Simulation summary

Calculations on AuGeSi (Pmm2, no. 25) with r2SCAN yield a plasma frequency of 3.97 eV, a Fermi-surface rms average of v_F of 9.12 ×10⁵ m/s, a ρ_0λ product of 28.8 ×10⁻¹⁶ Ω m², a minimum plasma energy ħω_p of 1.25 eV, a plasma frequency along the direction where it is highest of 6.12 eV and a resistivity scaling figure of merit ρλ for the best axis of 12.3 ×10⁻¹⁶ Ω m².